Computed values

Q: What does r2SCAN give for the strontium titanium oxide SrTi3O6 (space group P4/mmm)?
A: The calculated energy gap is 0.0 eV.

Q: What does vdW-DF give for the cadmium mercury zinc sulfide CdHgZn2S4 (space group Cm) (pressurized to 1.5 GPa)?
A: The average volume per atom is 24 A^3/atom.